DFT results

crystal & space group & theory & energy above hull [meV/atom] & cohesive energy [eV/atom] & density [g/cm³] \\
\hline
C9H11MnN9O2 & C2/c, No. 15 & r2SCAN+rVV10 & 364 & 4.64 & 1.80 \\